Simulation summary

| crystal | system | functional | remark | result |
|---|---|---|---|---|
| gas-phase reaction AlH2Me → AlH + CH4 | - | CCSD(T)//PBE0-D3(BJ) | not checked against measurements | one-step enthalpic barrier at 298 K 304.4 kJ/mol |
| HCOOH* + Cl* → HCOO* + HCl* step on the (111) surface of Ni | - | rev-vdW-DF2 | this method missed its lab check; only an estimate, as no saddle converged | reaction barrier referenced to the separately adsorbed reactants 1.05 eV |
| adsorbed MoCl4 + adsorbed H → adsorbed MoCl3 + adsorbed HCl on Si-terminated Mo3Si(110) | - | RPBE//rev-vdW-DF2 | this method puts whole depositions too far uphill | ΔE_rxn (species adsorbed separately) 0.29 eV |
| D513 Ni2Al3(11-20) with one adsorbed N atom per cell | 135 Å² surface cell | DFT-r2SCAN | not checked against measurements | k∥-conserving fraction of electron reflection 0.74; fraction of electrons undergoing interband reflection 0.26 |
| clean m-HfO2(-111) | F atom (in F5Mo; bonded to Mo; one of 3 alike) of reacted MoF6 (split into F5Mo (on Hf and O) and F (on Hf)), surface concentration Γ = 0.76 nm⁻² | PBEsol ΔSCF on r2SCAN+rVV10 geometries | its lab check passed, but had no case like this; other products may be lower; less sure, as electrons probably drifted into a level that the hole pulls down | F 1s core-level binding energy (CLBE, from the surface's pre-adsorption vacuum level, aligned to one measured peak) 690.30 eV |
| Si42C10O64 model of amorphous silicon oxycarbide containing 9 at.% carbon and no hydrogen | one HF molecule, bottleneck of one cell, ring = 13 Si + 1 C + 12 O, d(bottleneck center–nearest atom) = 2.87 Å in the unperturbed host, guest–host d_min = 2.29 Å for H···O | r2SCAN+rVV10 | not checked against measurements; the glass is a bond-switching model; for the intact gas, which may also react with the glass; a lower path may be missing | permeation barrier (highest point on the lowest-barrier path through the glass, relative to the free gas) -0.27 eV; diffusion activation energy ED (maximum along the most favourable pathway through the glass, measured from the most stable site) 0.30 eV; zero-point vibrational energy correction to the permeation barrier height 0.03 eV |
| an antiparallel bilayer of PtSe2 sliding from AbC AcB to AbC BaC stacking | sites lettered from the bottom, anions in capitals | rev-vdW-DF2 | not checked against measurements; sensitive to the choice of valence shells | binding energy between the layers 22.10 meV Å⁻²; interlayer sliding barrier 30.43 meV per unit cell; area-normalised energy barrier to interlayer sliding 2.549 meV Å⁻²; ideal interlayer shear strength 605 MPa |
| gaseous MnCl3 | name: manganese trichloride | ωB97M-V//ωB97X-D3(BJ) | spin-contaminated | weight of Cl-centered 3p orbitals in the vertical-ionization hole orbital 79 %; weight of Mn-centered 3d orbitals in the vertical-ionization hole orbital 20 %; RMS radius of the orbital vacated by vertical ionization 1.9 Å |
| Mo(110) with one threefold-site O atom per two top-layer Mo atoms (2×1 periodicity) | surface Mo atom (bonded to O and 10 Mo, and to O of the adsorbate; 1.1 Å below the adsorbate-free surface's top heavy atom) beside the adsorbed product of the step H2O → OH* + H* (H2O dissociates at a bond to H), surface concentration Γ = 0.89 nm⁻² | r2SCAN on r2SCAN+rVV10 geometries | the product may have lower forms | initial-state Bader charge of Mo (no core hole) 0.55 e; final-state Bader charge of Mo, including the core-hole charge 0.11 e |
| low-density amorphous InGaZnO4 (5.53 g/cm³) | Ga atom (with a share of the trapped electrons; neighbours O at 1.89, 1.91 and 1.94 Å; nearest metal Zn at 2.55 Å; 1.39 Å from the defect) at an O vacancy (charge 0; the missing O was bonded to 2 In, 1 Ga and 1 Zn; nearest metals Ga at 1.4 Å, Zn at 1.6 Å, In at 2.5 Å, In at 2.9 Å and Ga at 3.1 Å) | DFT-r2SCAN | not checked against measurements; a learned potential made the glass; with the core hole its sign may differ | initial-state ΔBE(Ga 1s) vs. the Ga mean in the defect-free film 0.20 eV; initial-state contribution to the Ga 1s binding energy shift, referenced to the same atom with no defect present -0.07 eV |
| nitrogen substituting for oxygen in amorphous indium gallium zinc oxide (In:Ga:Zn = 3:1:1) | O site originally coordinated by two Zn (2.00, 2.06 Å) and two In (2.12, 2.21 Å), Fermi level at the CBM, relative to ½N2 and ½O2 | DD-PBE0 | a learned potential made the glass; not checked against measurements, and a related check on crystals missed; a single hole may be bound too weakly; one site in one model | E_form, charge state 0 4.85 eV |
| gas-phase dissociation LaH(NHMe)2 → LaH(NHMe) + NHMe | - | CCSD(T)//ωB97X-D3(BJ) | not checked against measurements | bond dissociation energy at 0 K 3.79 eV |
| F-43m InP with [Si_P] = 1.2×10²¹ cm⁻³ (6.25% of P sites) | periodically arranged neutral impurities, cell dimensions from r2SCAN+rVV10 for the undoped crystal, no spin-orbit interaction | DFT-r2SCAN | the same calculation in HSE06 missed its lab check | calculated change in Eg on adding as many holes to the undoped host in jellium 0.024 eV; optical band gap widening (undoped host, same hole concentration, jellium background) 0.541 eV; hole optical mass in the jellium-doped pure host at equal carrier density 0.547 m_e; unscreened free-carrier plasma energy of the dopant-free host under p-type jellium doping to the same carrier concentration 1.76 eV |
| In-doped wurtzite Ga0.75Sc0.25N with In on 8.33% of cation sites | fully relaxed, single Ga32Sc12In4N48 SQS | DFT-r2SCAN | not checked against measurements | unit-cell parameter a 3.302 Å; c-axis length 5.253 Å |
| gas-phase dissociative ionization e⁻ + Ru(cod) → Ru + cod⁺ + 2 e⁻ | cod: 1,5-cyclooctadiene | ωB97M-V//ωB97X-D3(BJ) | not checked against measurements; an atom's spin-orbit lowering may be too small | thermochemical threshold Eth(0 K) 11.43 eV |
| α-cristobalite SiO2(101) with 2.4 OSiMe3 and 2.4 OH per nm² | O atom (in a molecule with no bond to the surface; bonded to C; accepting an H bond from O) of intact adsorbed HCOOH, coverage 0.61 per nm² | HSE06 ΔSCF on r2SCAN+rVV10 geometries | its lab check passed, but had no case like this; one of several forms of this termination; at best metastable, as a reacted form is lower | O 1s core-level binding energy (CLBE, from the surface's pre-adsorption vacuum level, aligned to one measured peak) 537.47 eV; O 1s CLS relative to the substrate component 0.25 eV |
| Cl_O point defect in suspended monolayer SnO | - | r2SCAN+rVV10 + SOC | the same atoms are lower as another defect; an unsure charge correction; such values missed their lab check | double acceptor level (1−/2−) above Ev 3.42 eV; double acceptor level (1−/2−) below Ec -0.01 eV; ε(-1/-2) vs. vacuum -2.44 eV |
| a single Cu adatom on one layer of pseudomorphic Co on Ru(0001) | - | RPBE | the same calculation in r2SCAN+rVV10 missed its lab check on metal adatoms; the program warned about an electronic state; the added element's arrangement is assumed | adatom adsorption energy, E_ads = E(slab+atom) − E(slab) − E(atom) -2.603 eV |
| Ta on Mo's site in free-standing monolayer MoS2 (2H) under 4% biaxial tension | - | dielectric-dependent range-separated hybrid r2SCAN | such values missed their lab check | acceptor level (0/1−) above Ev 0.79 eV; acceptor level (0/1−) below Ec 0.97 eV; ε(0/-1) vs. vacuum -5.57 eV |
| reaction cyclo[CCHCHCHCH]* → cyclo[CCCHCHCH]* + H* on Al/Sc-terminated Al3Sc(111) precovered with 13.8 Al per nm² | surface cell area 1.16 nm² | harmonic transition-state theory on optB88-vdW//rev-vdW-DF2 | the same calculation in rev-vdW-DF2 missed its lab check on clean surfaces' barriers; the surface itself rearranges; an adsorbed state may be short-lived | log10 of the backward rate constant in site⁻¹ s⁻¹ at 300 °C and unit coverages 6.3 |
| cobalt disilicide (CoSi2) | (1 1 3) slab, structure: fluorite (C1), reconstruction: none, vicinal to: (111), terrace termination: full Si-Co-Si layer, edge termination: third lowest in PBEsol energy at mid-range μ, least coordinated atom: Co (CN 4), Si deficiency relative to bulk and terraces: 1 per period | r2SCAN+rVV10 on rescaled PBEsol geometries | not checked against measurements | surface energy σ (chemical potentials midway between the pure elements' limits) 2.80 J/m^2 |
| Cu on S's site in free-standing monolayer 2H-WS2 | - | DFT-HSE06 | a lower bound, as the guest's own compounds aren't counted; not checked against measurements | formation energy at q = 0 under tungsten-rich conditions with face-centered cubic copper as the Cu source 2.41 eV; formation energy at q = 0 under sulfur-rich conditions with face-centered cubic copper as the Cu source 3.78 eV |
| one Bi atom on a free-standing 1H-WS2 monolayer with a top-bottom S vacancy pair at the closest possible separation | - | r2SCAN+rVV10 | this method missed its lab check; a lower state that displaces an atom of the sheet isn't counted | maximum binding energy over all sites, relative to the free atom (positive = bound) 2.26 eV; relative energy of the deepest site (zero: Bi atom in its bulk) 0.29 eV; energy of the lowest-energy site referenced to the adatom on the pristine sheet -1.98 eV |
| wurtzite GaN with 16.7% Ca and 16.7% Ti on the cation sublattice | fully relaxed, single Ga32Ca8Ti8N48 SQS | DFT-PBEsol | not checked against measurements | static relative permittivity εr normal to c at constant strain 12.42; ε33^S (static) 14.77 |
| V_O in a-Ga-Zn-O (Ga:Zn = 1:2) | Fermi energy at EC, chemical potential set by ½O2 | HISS | a learned potential made the glass; not checked against measurements | standard deviation over samples of the minimum E_form plus long-range migration barrier, charge state +2 0.22 eV |
| the aqueous cleavage of the Si-O bond of SiH2(OH)-OSiH3 (a cluster model of hydrogen silsesquioxane) by F⁻ | 3 further explicit waters, etchant at 1 mol/L, associative path | r2SCAN-D4/SMD//B3LYP-D4 | this method missed its lab check; rough, as its top isn't a saddle | Gibbs free energy of activation ΔG‡ at 25 °C for the greatest climb from the reactants or any previously reached minimum 49.6 kJ/mol; decadic logarithm of the Eyring–Polanyi rate per bond in s⁻¹ at 25 °C with etchant at 1 mol dm⁻³ 4.1 |
| Si(001)-(2×1) with all other surface sites capped by H | reaction Si2H6(g) → SiH3* + SiH3* (dissociative adsorption) at the two atoms of one dimer (bare Si and bare Si), 2.36 nm² surface cell | HSE06-D3(BJ)//r2SCAN+rVV10 | not checked against measurements | binding energy before reaction (negative if bound) -0.64 eV; energy of the product relative to the separated reactants -2.89 eV |
| a-In–Ga–Zn–O with cation ratio In:Ga:Zn = 5:1:6 | In atom (bonded to 5 O; 3.69 Å from the defect) at an O vacancy (charge +2; the missing O was bonded to 1 In, 1 Ga and 2 Zn; nearest metals Zn at 2.0 Å, Ga at 2.1 Å, In at 2.3 Å, Zn at 2.8 Å and Zn at 3.0 Å) | HSE06 on r2SCAN geometries | such values missed their lab check, which had only other elements; a learned potential made the glass | C_Q (e²qQ/h) of ¹¹⁵In 386 MHz |
| pristine W(110) | reaction Hf(NMe2)4 → C8H23HfN4* + H* (by C-H scission; Hf(NMe2)4 = tetrakis(dimethylamido)hafnium) at a full inhibitor layer of thiophene (bound by thiophene → C4H4S*; 2.7 per nm²), 1.48 nm² supercell | r2SCAN+rVV10 | - | C–H distance between the reacting atoms in the transition state 1.66 Å; H–W distance between the reacting atoms in the transition state 2.71 Å; C–W distance between the reacting atoms in the transition state 3.43 Å |
| the gas-phase ligand exchange MoH2Cp2 + SiH2I2 → MoHCp2I + SiH3I | - | PW6B95-D3(BJ)//ωB97X-D3(BJ) | not checked against measurements; part of the path wasn't followed, so the barrier may be higher | enthalpic barrier at 298 K from infinitely separated reactants along the singlet reaction path 76.7 kJ/mol |
| bare α-Al2O3(0001) | surface O atom (bonded to 5 Al; 2.1 Å below the adsorbate-free surface's top heavy atom) beside reacted trisilylamine (split into H8NSi3 (on Al and O) and H (on Al)), coverage 0.73 per nm² | r2SCAN+rVV10 | other products may be lower | smallest bonded O–Al distance 1.89 Å; maximum O–Al bond length 2.19 Å |
| a-In–Ga–Zn–O with cation ratio In:Ga:Zn = 2:2:1 | O atom (bonded to 2 In and 2 Ga; to 1 In and 2 Ga without the defect; 2.69 Å from the defect) at interstitial H (charge -1; as H on metal; nearest metals Ga at 1.7 Å, Zn at 1.7 Å, In at 3.0 Å, Ga at 3.0 Å and In at 3.2 Å) | HSE06 on r2SCAN geometries | such values missed their lab check; a learned potential made the glass; usually not the lowest form at this charge; includes a lasting rearrangement of the glass | ¹⁷O quadrupole coupling C_Q (eQV_zz/h) 3.16 MHz |